Relaxed structures from a DFT study of Si2H6 adsorbed on Si-terminated PtSi(011) (axes b < a < c) precovered with 4.4 PF3 per nm²

They can include metastable forms and reference structures, such as a clean host or a free molecule. Learned potentials proposed many of the starting structures, and made any amorphous part.

A slab (F21H6P7Pt48Si50), relaxed in rev-vdW-DF2 with the first 48 atoms held:
132
Lattice="13.2958 0 0 -5.9615 11.8844 0 0 0 27.5" pbc="T T F"
Si 6.135 1.099 6
Si 12.101 1.52 6
Si 1.321 4.07 6
Si 7.286 4.491 6
Si -3.494 7.041 6
Si 2.472 7.462 6
Si 4.988 10.012 6
Si -2.342 10.433 6
Pt 3.877 0.831 6.859
Pt 8.06 2.352 6.859
Pt -0.938 3.802 6.859
Pt 3.245 5.323 6.859
Pt 7.544 6.773 6.859
Pt -1.569 8.294 6.859
Pt 2.729 9.744 6.859
Pt 6.912 11.265 6.859
Pt 10.164 0.376 7.21
Pt 1.167 1.826 7.21
Pt 5.35 3.347 7.21
Pt 9.648 4.797 7.21
Pt 0.535 6.318 7.21
Pt 4.834 7.768 7.21
Pt -4.279 9.289 7.21
Pt 0.019 10.739 7.21
Si 7.906 0.108 8.069
Si 10.422 2.658 8.069
Si 3.091 3.079 8.069
Si 5.607 5.629 8.069
Si -1.723 6.051 8.069
Si 0.793 8.601 8.069
Si 6.758 9.022 8.069
Si -4.021 11.572 8.069
Si 4.608 0.151 9.099
Si 7.124 2.701 9.099
Si -0.206 3.122 9.099
Si 2.31 5.672 9.099
Si 8.275 6.093 9.099
Si -2.505 8.643 9.099
Si 3.461 9.065 9.099
Si 5.977 11.615 9.099
Pt 0.567 0.984 9.958
Pt 4.866 2.433 9.958
Pt 9.049 3.955 9.958
Pt 0.051 5.405 9.958
Pt 4.234 6.926 9.958
Pt 8.533 8.376 9.958
Pt -0.58 9.897 9.958
Pt 3.719 11.347 9.958
Pt -2.668 6.436 10.246
Pt 6.971 0.475 10.297
Pt 11.156 1.958 10.256
Pt 2.149 3.493 10.285
Pt 6.329 4.928 10.288
Pt 1.557 7.881 10.252
Pt 5.812 9.435 10.289
Pt -3.308 10.871 10.292
Si 2.889 1.309 11.024
Si -1.924 4.258 11.035
Si 6.534 7.258 11.008
Si -0.665 7.562 11.093
Si 1.757 10.192 11.085
Si 8.922 1.649 11.251
Si 4.101 4.627 11.298
Si 7.771 10.56 11.305
Si 5.607 1.582 12.245
Si 9.214 7.578 12.245
Si -1.598 10.038 12.247
Si 4.471 10.528 12.247
Si -0.369 1.13 12.303
Si 8.056 4.072 12.284
Si 0.789 4.587 12.268
Si 3.281 7.103 12.314
Pt 1.641 2.42 12.915
Pt 10.041 5.361 12.86
Pt 5.285 8.37 12.945
Pt 3.663 0.309 13.031
Pt 10.558 0.915 12.996
Pt 7.284 6.257 12.995
Pt 0.955 6.832 13.042
Pt 0.466 11.291 12.991
Pt -1.144 3.312 13.059
Pt 5.705 3.824 13.067
Pt -3.931 9.799 13.142
Pt -1.758 7.768 13.201
Pt 2.508 9.284 13.177
Pt 7.941 1.937 13.611
Pt 3.169 4.965 13.68
Pt 6.817 10.906 13.688
Si 0.212 9.033 13.927
Si 3.758 2.525 14.162
Si 10.048 3.283 14.215
Si -1.162 5.535 14.182
Si 7.458 8.458 14.161
Si 2.802 11.488 14.158
Si 1.595 0.311 14.264
Si 5.279 6.259 14.289
P 7.251 2.061 15.766
P 2.535 5.437 15.796
P 6.165 11.279 15.827
P -0.419 9.236 16.138
F 11.557 0.795 16.244
F 6.038 1.162 16.199
P 2.642 1.455 16.195
P 10.9 4.595 16.174
F 2.398 6.949 16.197
P 6.506 7.329 16.212
F 6.79 3.414 16.395
F 1.173 4.902 16.364
F -1.934 9.432 16.412
F 5.053 10.362 16.456
F 7.469 6.133 16.604
F 3.032 0.088 16.929
F 8.276 1.611 16.866
F 1.297 1.904 16.934
F -1.343 3.696 16.941
F 7.255 11.147 16.945
F 3.474 4.986 16.963
F -2.219 5.975 16.993
F -0.121 7.987 17.015
F 0.192 10.371 17.013
F 9.62 4.202 17.077
F 3.562 2.314 17.218
F 7.2 8.425 17.182
F 5.328 7.1 17.284
H 2.773 9.324 17.556
H 10.124 0.455 19.004
Si 2.954 9.39 19.038
H 4.197 8.65 19.398
H 7.74 0.433 19.466
H 1.782 8.71 19.672
Si 3.074 11.624 19.736
H 3.355 11.691 21.2

A slab (F21H6P7Pt48Si50), relaxed in rev-vdW-DF2 with the first 48 atoms held:
132
Lattice="13.2958 0 0 -5.9615 11.8844 0 0 0 27.5" pbc="T T F"
Si 6.135 1.099 6
Si 12.101 1.52 6
Si 1.321 4.07 6
Si 7.286 4.491 6
Si -3.494 7.041 6
Si 2.472 7.462 6
Si 4.988 10.012 6
Si -2.342 10.433 6
Pt 3.877 0.831 6.859
Pt 8.06 2.352 6.859
Pt -0.938 3.802 6.859
Pt 3.245 5.323 6.859
Pt 7.544 6.773 6.859
Pt -1.569 8.294 6.859
Pt 2.729 9.744 6.859
Pt 6.912 11.265 6.859
Pt 10.164 0.376 7.21
Pt 1.167 1.826 7.21
Pt 5.35 3.347 7.21
Pt 9.648 4.797 7.21
Pt 0.535 6.318 7.21
Pt 4.834 7.768 7.21
Pt -4.279 9.289 7.21
Pt 0.019 10.739 7.21
Si 7.906 0.108 8.069
Si 10.422 2.658 8.069
Si 3.091 3.079 8.069
Si 5.607 5.629 8.069
Si -1.723 6.051 8.069
Si 0.793 8.601 8.069
Si 6.758 9.022 8.069
Si -4.021 11.572 8.069
Si 4.608 0.151 9.099
Si 7.124 2.701 9.099
Si -0.206 3.122 9.099
Si 2.31 5.672 9.099
Si 8.275 6.093 9.099
Si -2.505 8.643 9.099
Si 3.461 9.065 9.099
Si 5.977 11.615 9.099
Pt 0.567 0.984 9.958
Pt 4.866 2.433 9.958
Pt 9.049 3.955 9.958
Pt 0.051 5.405 9.958
Pt 4.234 6.926 9.958
Pt 8.533 8.376 9.958
Pt -0.58 9.897 9.958
Pt 3.719 11.347 9.958
Pt 2.138 3.462 10.244
Pt 6.965 0.486 10.305
Pt 11.15 1.963 10.266
Pt 6.364 4.92 10.267
Pt -2.682 6.436 10.253
Pt 1.541 7.889 10.274
Pt 5.819 9.403 10.339
Pt -3.306 10.873 10.286
Si -1.952 4.273 11.027
Si 2.888 1.297 11.053
Si 4.134 4.598 11.094
Si 6.549 7.231 11.071
Si -0.681 7.569 11.11
Si 1.755 10.204 11.093
Si 8.906 1.673 11.256
Si 7.746 10.614 11.276
Si 9.243 7.602 12.25
Si -1.572 10.098 12.249
Si 4.452 10.523 12.239
Si -0.406 1.139 12.297
Si 5.598 1.627 12.272
Si 8.076 4.158 12.306
Si 0.723 4.629 12.268
Si 3.225 7.128 12.276
Pt 1.565 2.418 12.884
Pt 10.047 5.414 12.932
Pt 10.536 0.918 13.003
Pt -1.194 3.332 13.046
Pt 0.477 11.345 13.002
Pt 3.666 0.369 13.098
Pt 5.763 3.885 13.058
Pt 5.237 8.369 13.058
Pt -3.922 9.888 13.062
Pt 3.049 4.827 13.204
Pt 7.289 6.352 13.2
Pt 0.927 6.851 13.154
Pt -1.743 7.835 13.236
Pt 2.503 9.286 13.2
Pt 7.951 2 13.626
Pt 6.767 10.946 13.751
Si 5.009 6.072 13.951
Si 7.53 8.626 13.994
Si 0.219 9.081 13.959
Si 2.752 11.532 14.1
Si 3.67 2.611 14.186
Si -1.094 5.564 14.17
Si 1.568 0.361 14.278
Si 10.062 3.328 14.286
P 7.308 2.22 15.786
P 5.967 11.263 15.829
P 4.357 6.483 16.089
F -3.508 7.404 16.133
P 8.62 8.435 16.062
P 2.407 1.744 16.192
P -2.163 4.591 16.217
P 0.047 9.484 16.204
F 11.475 0.786 16.334
F 6.023 1.465 16.288
F 4.717 10.419 16.287
F 7.005 3.639 16.386
F 2.881 6.9 16.373
F -3.995 9.68 16.715
F -1.286 10.107 16.716
F 8.308 1.712 16.892
F -1.327 3.415 16.871
F 5.115 7.603 16.871
F 1.079 10.448 16.874
F 3.284 0.717 17.033
F 1.017 1.594 17.003
F 6.9 10.881 17.046
F 2.78 3.063 17.06
F 9.807 4.554 17.139
F 4.514 5.296 17.086
F 0.153 8.243 17.144
F -1.522 5.754 17.157
F 7.773 7.932 17.282
H 3.036 9.029 18.455
H 10.221 0.677 18.793
H 5.191 9.164 19.545
Si 3.748 9.535 19.667
H 8.016 0.34 19.753
Si 3.498 11.857 19.864
H 3.178 8.843 20.861
H 9.969 0.424 21.192

A slab (F21H6P7Pt48Si50), relaxed in rev-vdW-DF2 with the first 48 atoms held:
132
Lattice="13.2958 0 0 -5.9615 11.8844 0 0 0 27.5" pbc="T T F"
Si 6.135 1.099 6
Si 12.101 1.52 6
Si 1.321 4.07 6
Si 7.286 4.491 6
Si -3.494 7.041 6
Si 2.472 7.462 6
Si 4.988 10.012 6
Si -2.342 10.433 6
Pt 3.877 0.831 6.859
Pt 8.06 2.352 6.859
Pt -0.938 3.802 6.859
Pt 3.245 5.323 6.859
Pt 7.544 6.773 6.859
Pt -1.569 8.294 6.859
Pt 2.729 9.744 6.859
Pt 6.912 11.265 6.859
Pt 10.164 0.376 7.21
Pt 1.167 1.826 7.21
Pt 5.35 3.347 7.21
Pt 9.648 4.797 7.21
Pt 0.535 6.318 7.21
Pt 4.834 7.768 7.21
Pt -4.279 9.289 7.21
Pt 0.019 10.739 7.21
Si 7.906 0.108 8.069
Si 10.422 2.658 8.069
Si 3.091 3.079 8.069
Si 5.607 5.629 8.069
Si -1.723 6.051 8.069
Si 0.793 8.601 8.069
Si 6.758 9.022 8.069
Si -4.021 11.572 8.069
Si 4.608 0.151 9.099
Si 7.124 2.701 9.099
Si -0.206 3.122 9.099
Si 2.31 5.672 9.099
Si 8.275 6.093 9.099
Si -2.505 8.643 9.099
Si 3.461 9.065 9.099
Si 5.977 11.615 9.099
Pt 0.567 0.984 9.958
Pt 4.866 2.433 9.958
Pt 9.049 3.955 9.958
Pt 0.051 5.405 9.958
Pt 4.234 6.926 9.958
Pt 8.533 8.376 9.958
Pt -0.58 9.897 9.958
Pt 3.719 11.347 9.958
Pt -2.671 6.429 10.247
Pt 6.971 0.478 10.297
Pt 11.154 1.958 10.258
Pt 2.146 3.481 10.28
Pt 6.333 4.926 10.272
Pt 1.552 7.886 10.252
Pt 5.819 9.429 10.323
Pt -3.3 10.876 10.285
Si 2.899 1.308 11.035
Si -1.932 4.261 11.037
Si 6.511 7.244 11.044
Si -0.667 7.561 11.11
Si 1.768 10.192 11.077
Si 8.92 1.659 11.248
Si 4.098 4.624 11.269
Si 7.76 10.61 11.274
Si 9.272 7.591 12.227
Si -1.544 10.051 12.248
Si 4.5 10.521 12.245
Si -0.368 1.155 12.297
Si 5.631 1.59 12.257
Si 8.068 4.11 12.292
Si 0.78 4.593 12.257
Si 3.325 7.091 12.309
Pt 1.638 2.421 12.915
Pt 10.038 5.392 12.901
Pt 3.697 0.316 13.041
Pt 10.565 0.918 12.993
Pt 5.725 3.861 13.035
Pt 0.981 6.84 13.036
Pt 0.517 11.301 12.997
Pt -1.153 3.33 13.059
Pt 7.283 6.296 13.08
Pt 5.293 8.371 13.092
Pt -3.899 9.865 13.08
Pt -1.728 7.798 13.248
Pt 2.557 9.271 13.16
Pt 7.956 1.957 13.609
Pt 3.121 4.925 13.601
Pt 6.809 10.964 13.73
Si 7.546 8.603 13.923
Si 0.263 9.037 13.925
Si 2.815 11.49 14.129
Si 3.764 2.533 14.164
Si 10.058 3.292 14.234
Si -1.145 5.553 14.188
Si 1.617 0.343 14.267
Si 5.229 6.172 14.333
P 2.519 5.473 15.731
P 7.307 2.046 15.773
P 6.115 11.338 15.84
P 7.998 8.015 16.13
F 6.098 1.145 16.224
P 2.632 1.476 16.208
P 10.98 4.573 16.185
F 2.534 6.991 16.163
P -0.017 9.391 16.162
F 11.627 0.875 16.315
F 1.111 5.087 16.316
F 6.859 3.403 16.42
F 8.408 6.548 16.433
F 4.933 10.487 16.43
F -1.307 10.138 16.606
F 1.345 2.195 16.818
F -4.125 8.79 16.802
F 8.34 1.587 16.865
F -1.261 3.637 16.904
F 3.399 4.913 16.906
F 1.07 10.195 16.944
F -0.114 8.106 17.039
F 7.172 11.056 16.981
F 2.693 0.126 17.081
F 9.715 4.186 17.128
F -2.078 5.922 17.056
F 3.658 2.202 17.235
F 6.864 8.219 17.18
H 5.976 5.592 17.847
H 5.866 2.223 19.224
Si 5.947 5.41 19.329
H 8.113 3.091 19.526
H 4.552 5.652 19.803
Si 6.682 3.265 19.916
H 6.838 6.444 19.939
H 6.559 3.068 21.391

A slab (F21H6P7Pt48Si50), relaxed in rev-vdW-DF2 with the first 48 atoms held:
132
Lattice="13.2958 0 0 -5.9615 11.8844 0 0 0 27.5" pbc="T T F"
Si 6.135 1.099 6
Si 12.101 1.52 6
Si 1.321 4.07 6
Si 7.286 4.491 6
Si -3.494 7.041 6
Si 2.472 7.462 6
Si 4.988 10.012 6
Si -2.342 10.433 6
Pt 3.877 0.831 6.859
Pt 8.06 2.352 6.859
Pt -0.938 3.802 6.859
Pt 3.245 5.323 6.859
Pt 7.544 6.773 6.859
Pt -1.569 8.294 6.859
Pt 2.729 9.744 6.859
Pt 6.912 11.265 6.859
Pt 10.164 0.376 7.21
Pt 1.167 1.826 7.21
Pt 5.35 3.347 7.21
Pt 9.648 4.797 7.21
Pt 0.535 6.318 7.21
Pt 4.834 7.768 7.21
Pt -4.279 9.289 7.21
Pt 0.019 10.739 7.21
Si 7.906 0.108 8.069
Si 10.422 2.658 8.069
Si 3.091 3.079 8.069
Si 5.607 5.629 8.069
Si -1.723 6.051 8.069
Si 0.793 8.601 8.069
Si 6.758 9.022 8.069
Si -4.021 11.572 8.069
Si 4.608 0.151 9.099
Si 7.124 2.701 9.099
Si -0.206 3.122 9.099
Si 2.31 5.672 9.099
Si 8.275 6.093 9.099
Si -2.505 8.643 9.099
Si 3.461 9.065 9.099
Si 5.977 11.615 9.099
Pt 0.567 0.984 9.958
Pt 4.866 2.433 9.958
Pt 9.049 3.955 9.958
Pt 0.051 5.405 9.958
Pt 4.234 6.926 9.958
Pt 8.533 8.376 9.958
Pt -0.58 9.897 9.958
Pt 3.719 11.347 9.958
Pt 2.136 3.464 10.245
Pt 6.966 0.485 10.305
Pt 11.153 1.965 10.262
Pt 6.362 4.917 10.273
Pt -2.68 6.437 10.257
Pt 1.542 7.888 10.273
Pt 5.816 9.409 10.346
Pt -3.308 10.872 10.284
Si 2.885 1.298 11.045
Si -1.952 4.274 11.031
Si 6.544 7.237 11.047
Si 4.131 4.597 11.094
Si -0.677 7.565 11.117
Si 1.756 10.203 11.093
Si 8.909 1.668 11.258
Si 7.748 10.616 11.284
Si 9.242 7.606 12.25
Si -1.566 10.083 12.25
Si 4.46 10.527 12.245
Si -0.399 1.15 12.294
Si 5.617 1.609 12.265
Si 8.072 4.142 12.304
Si 0.712 4.638 12.276
Si 3.228 7.138 12.277
Pt 1.575 2.43 12.889
Pt 10.035 5.417 12.936
Pt 10.541 0.921 12.991
Pt 0.495 11.326 13.011
Pt 3.68 0.354 13.072
Pt -1.196 3.339 13.052
Pt 5.75 3.867 13.068
Pt 7.271 6.341 13.149
Pt 5.246 8.385 13.091
Pt -3.924 9.891 13.072
Pt 3.042 4.845 13.204
Pt 0.925 6.856 13.159
Pt -1.751 7.824 13.242
Pt 2.511 9.292 13.195
Pt 7.95 1.979 13.635
Pt 6.787 10.978 13.768
Si 5.008 6.072 13.948
Si 7.523 8.632 13.971
Si 0.218 9.073 13.954
Si 3.692 2.611 14.14
Si -1.116 5.564 14.206
Si 2.798 11.516 14.158
Si 1.596 0.382 14.276
Si 10.041 3.316 14.258
P 7.263 2.135 15.787
P 6.095 11.404 15.865
P 4.344 6.548 16.061
P 8.38 8.078 16.119
F 5.984 1.329 16.231
P 2.547 1.697 16.176
P -2.28 4.573 16.209
P -0.024 9.484 16.19
F 11.427 0.898 16.265
F 2.995 7.292 16.318
F 6.9 3.528 16.415
F -3.413 8.364 16.42
F 8.282 6.569 16.502
F 5.024 10.445 16.513
F -1.299 10.245 16.658
F 1.16 2.206 16.779
F 8.24 1.621 16.907
F -1.198 3.65 16.904
F 5.315 7.441 16.912
F 1.081 10.326 16.904
F 4.182 5.339 17.03
F 7.174 11.334 17.012
F 2.865 0.412 17.08
F -2.045 5.922 17.082
F -0.079 8.232 17.119
F 3.405 2.662 17.165
F 9.778 4.162 17.179
F 7.732 8.714 17.393
H 3.187 9.149 18.499
H 10.36 0.8 18.804
H 5.359 9.275 19.557
Si 3.92 9.654 19.7
Si 9.643 0.093 19.905
H 8.196 0.459 19.854
H 3.366 8.966 20.904
H 10.206 0.542 21.212

A slab (F21H6P7Pt48Si50), relaxed in rev-vdW-DF2 with the first 48 atoms held:
132
Lattice="13.2958 0 0 -5.9615 11.8844 0 0 0 27.5" pbc="T T F"
Si 6.135 1.098 6
Si 12.1 1.52 6
Si 1.321 4.07 6
Si 7.286 4.491 6
Si -3.494 7.041 6
Si 2.472 7.462 6
Si 4.988 10.012 6
Si -2.342 10.433 6
Pt 3.877 0.831 6.859
Pt 8.06 2.352 6.859
Pt -0.938 3.802 6.859
Pt 3.245 5.323 6.859
Pt 7.544 6.773 6.859
Pt -1.569 8.294 6.859
Pt 2.729 9.744 6.859
Pt 6.912 11.265 6.859
Pt 10.164 0.376 7.21
Pt 1.167 1.826 7.21
Pt 5.35 3.347 7.21
Pt 9.648 4.797 7.21
Pt 0.535 6.318 7.21
Pt 4.834 7.768 7.21
Pt -4.279 9.289 7.21
Pt 0.02 10.739 7.21
Si 7.906 0.108 8.069
Si 10.422 2.658 8.069
Si 3.091 3.08 8.069
Si 5.607 5.629 8.069
Si -1.723 6.051 8.069
Si 0.793 8.6 8.069
Si 6.758 9.022 8.069
Si -4.021 11.572 8.069
Si 4.608 0.151 9.099
Si 7.124 2.701 9.099
Si -0.206 3.122 9.099
Si 2.31 5.672 9.099
Si 8.275 6.093 9.099
Si -2.505 8.643 9.099
Si 3.461 9.064 9.099
Si 5.977 11.614 9.099
Pt 0.567 0.984 9.958
Pt 4.866 2.434 9.958
Pt 9.049 3.955 9.958
Pt 0.051 5.405 9.958
Pt 4.234 6.926 9.958
Pt 8.533 8.376 9.958
Pt -0.58 9.897 9.958
Pt 3.718 11.347 9.958
Pt -2.668 6.436 10.246
Pt 6.971 0.475 10.297
Pt 11.156 1.958 10.256
Pt 2.149 3.494 10.286
Pt 6.329 4.929 10.288
Pt 1.558 7.881 10.253
Pt 5.811 9.435 10.289
Pt -3.309 10.871 10.292
Si 2.889 1.31 11.024
Si -1.924 4.258 11.035
Si 6.534 7.258 11.008
Si -0.665 7.562 11.093
Si 1.757 10.192 11.085
Si 8.922 1.649 11.251
Si 4.101 4.627 11.298
Si 7.77 10.56 11.305
Si 5.607 1.582 12.245
Si 9.215 7.578 12.244
Si -1.598 10.038 12.247
Si 4.47 10.528 12.246
Si -0.369 1.129 12.303
Si 8.056 4.072 12.284
Si 0.789 4.588 12.268
Si 3.281 7.103 12.314
Pt 1.641 2.42 12.915
Pt 10.041 5.36 12.861
Pt 5.284 8.37 12.944
Pt 3.662 0.309 13.032
Pt 10.558 0.915 12.996
Pt 7.284 6.257 12.996
Pt 0.955 6.832 13.043
Pt 0.466 11.291 12.991
Pt -1.144 3.312 13.058
Pt 5.706 3.823 13.066
Pt -3.931 9.798 13.142
Pt -1.758 7.768 13.2
Pt 2.507 9.284 13.177
Pt 7.941 1.937 13.611
Pt 3.17 4.965 13.681
Pt 6.817 10.906 13.69
Si 0.211 9.033 13.927
Si 3.758 2.525 14.162
Si 10.048 3.282 14.215
Si -1.16 5.535 14.182
Si 7.457 8.457 14.16
Si 2.802 11.488 14.158
Si 1.595 0.311 14.264
Si 5.279 6.26 14.29
P 7.251 2.062 15.766
P 2.538 5.435 15.798
P 6.165 11.279 15.829
P -0.432 9.238 16.136
F 11.556 0.795 16.246
F 6.036 1.165 16.198
P 2.642 1.456 16.195
P 10.9 4.596 16.173
F 2.388 6.946 16.199
P 6.502 7.336 16.21
F 6.791 3.417 16.394
F 1.183 4.888 16.37
F -1.95 9.422 16.402
F 5.053 10.362 16.457
F 7.445 6.13 16.617
F 3.046 0.091 16.924
F 8.275 1.611 16.866
F 1.295 1.893 16.938
F -1.346 3.696 16.942
F 7.254 11.148 16.946
F 3.485 4.994 16.962
F -2.216 5.976 16.992
F -0.128 7.993 17.017
F 0.163 10.38 17.012
F 9.617 4.208 17.073
F 3.555 2.323 17.217
F 7.212 8.425 17.177
F 5.312 7.141 17.274
H 2.748 9.339 17.54
H 10.112 0.445 19.014
Si 2.911 9.393 19.025
H 4.14 8.636 19.395
H 7.726 0.446 19.464
H 1.723 8.726 19.641
Si 3.051 11.622 19.736
H 3.325 11.676 21.202

A slab (F21P7Pt48Si48), relaxed in rev-vdW-DF2 with the first 48 atoms held:
124
Lattice="13.2958 0 0 -5.9615 11.8844 0 0 0 27.5" pbc="T T F"
Si 6.135 1.099 6
Si 12.101 1.52 6
Si 1.321 4.07 6
Si 7.286 4.491 6
Si -3.494 7.041 6
Si 2.472 7.462 6
Si 4.988 10.012 6
Si -2.342 10.433 6
Pt 3.877 0.831 6.859
Pt 8.06 2.352 6.859
Pt -0.938 3.802 6.859
Pt 3.245 5.323 6.859
Pt 7.544 6.773 6.859
Pt -1.569 8.294 6.859
Pt 2.729 9.744 6.859
Pt 6.912 11.265 6.859
Pt 10.164 0.376 7.21
Pt 1.167 1.826 7.21
Pt 5.35 3.347 7.21
Pt 9.648 4.797 7.21
Pt 0.535 6.318 7.21
Pt 4.834 7.768 7.21
Pt -4.279 9.289 7.21
Pt 0.019 10.739 7.21
Si 7.906 0.108 8.069
Si 10.422 2.658 8.069
Si 3.091 3.079 8.069
Si 5.607 5.629 8.069
Si -1.723 6.051 8.069
Si 0.793 8.601 8.069
Si 6.758 9.022 8.069
Si -4.021 11.572 8.069
Si 4.608 0.151 9.099
Si 7.124 2.701 9.099
Si -0.206 3.122 9.099
Si 2.31 5.672 9.099
Si 8.275 6.093 9.099
Si -2.505 8.643 9.099
Si 3.461 9.065 9.099
Si 5.977 11.615 9.099
Pt 0.567 0.984 9.958
Pt 4.866 2.433 9.958
Pt 9.049 3.955 9.958
Pt 0.051 5.405 9.958
Pt 4.234 6.926 9.958
Pt 8.533 8.376 9.958
Pt -0.58 9.897 9.958
Pt 3.719 11.347 9.958
Pt -2.668 6.436 10.245
Pt 1.554 7.88 10.247
Pt 6.97 0.479 10.299
Pt 11.156 1.958 10.255
Pt 2.149 3.492 10.288
Pt 6.329 4.927 10.288
Pt 5.814 9.434 10.288
Pt -3.309 10.87 10.294
Si 2.889 1.309 11.026
Si -1.923 4.26 11.035
Si 6.537 7.255 11.008
Si -0.669 7.562 11.1
Si 1.757 10.193 11.075
Si 8.919 1.654 11.252
Si 4.102 4.622 11.3
Si 7.772 10.559 11.308
Si 5.603 1.584 12.249
Si 9.217 7.583 12.249
Si -1.603 10.041 12.248
Si 4.48 10.526 12.241
Si -0.37 1.131 12.303
Si 8.054 4.071 12.289
Si 0.785 4.584 12.268
Si 3.286 7.094 12.308
Pt 1.639 2.42 12.92
Pt 10.04 5.366 12.858
Pt 5.287 8.364 12.941
Pt 3.659 0.31 13.034
Pt 10.554 0.915 12.989
Pt 7.286 6.257 12.999
Pt 0.959 6.83 13.031
Pt 0.47 11.292 12.984
Pt -1.149 3.312 13.06
Pt 5.703 3.824 13.074
Pt -1.753 7.778 13.22
Pt 2.516 9.275 13.158
Pt -3.932 9.8 13.155
Pt 7.94 1.938 13.624
Pt 3.166 4.968 13.685
Pt 6.809 10.902 13.687
Si 0.224 9.03 13.911
Si 2.799 11.482 14.129
Si 3.753 2.527 14.169
Si 10.042 3.286 14.215
Si -1.171 5.537 14.186
Si 7.454 8.454 14.166
Si 1.59 0.309 14.267
Si 5.279 6.255 14.29
P 7.248 2.01 15.784
P 2.522 5.473 15.793
P 6.13 11.271 15.821
F 11.509 0.784 16.233
F 6.065 1.056 16.196
P 2.604 1.47 16.206
P 10.879 4.604 16.169
F 2.452 6.994 16.191
P 6.475 7.343 16.216
P -0.101 9.315 16.159
F 6.73 3.335 16.429
F 1.132 5.012 16.355
F 5.019 10.347 16.441
F -1.423 10.003 16.594
F 7.353 6.101 16.659
F 1.288 2.124 16.826
F 8.279 1.58 16.886
F -1.377 3.701 16.949
F 7.212 11.152 16.947
F 3.429 4.981 16.971
F -2.241 5.981 16.99
F -0.156 8.01 17.002
F 0.949 10.144 16.959
F 2.756 0.123 17.057
F 9.583 4.219 17.054
F 3.591 2.257 17.223
F 7.226 8.406 17.181
F 5.251 7.234 17.251
